Computed values

Calculations on CoPt4Ni (P4/mmm) with r2SCAN yield an atomic volume of 13.9 Å3/atom.